First-principles data

Compound	System	Theory	Remark	¹⁷O quadrupolar coupling constant C_Q [MHz]	Asymmetry parameter of the nuclear quadrupole interaction
low-density non-crystalline InGaZnO4 (mass density 4.75 g/cm³)	O atom (bonded to 3 In and 1 Zn; 3.38 Å from the defect) at an O vacancy holding one H (charge +1; as H on metal; the missing O was bonded to 1 In, 1 Ga and 1 Zn; nearest metals Zn at 1.8 Å, Ga at 2.2 Å, In at 2.2 Å, Ga at 3.2 Å and Zn at 3.7 Å)	r²SCAN	such values missed their lab check; a learned potential made the glass	2.32	0.67